Computed values

compound & case & functional & remark & quadrupole coupling C_Q of ¹¹⁵In [MHz] & field-gradient asymmetry η \\
\hline
low-density amorphous structure of InGaZnO$_{4}$ at 5.24 grams per cubic centimetre & In atom (bonded to 5 O; 3.60 Å from the defect) at an O vacancy (charge +2; the missing O was bonded to 2 In, 1 Ga and 1 Zn; nearest metals Zn at 1.9 Å, Ga at 2.0 Å, In at 2.3 Å, In at 3.1 Å and In at 3.6 Å) & r2SCAN & such values missed their lab check, which had only other elements; a learned potential made the glass; includes a lasting rearrangement of the glass & 173 & 0.88 \\